Compound; Symmetry; Theory; Result
X1-Ho2SiO5; -; DFT (r2SCAN); "ratio of bulk modulus to shear modulus 2.40; speed of longitudinal sound waves 5.69 km s⁻¹; shear sound velocity 2.95 km s⁻¹; Debye sound velocity vD 3.30 km s⁻¹; Debye characteristic temperature 426 K; minimum lattice thermal conductivity κ_min 1.2 W/(m·K)"
RbKNaBi; P63mc; r²SCAN+rVV10; "size of the K NMR quadrupolar coupling CQ 0.611 MHz; K NQR frequency ν_NQR (highest line) 0.306 MHz; principal EFG component Vzz at the Na site 1.66 ×10²¹ V/m²; η of the EFG at Na 0.00; size of the Na NMR quadrupolar coupling CQ 4.17 MHz; Na NQR frequency ν_NQR (highest line) 2.08 MHz"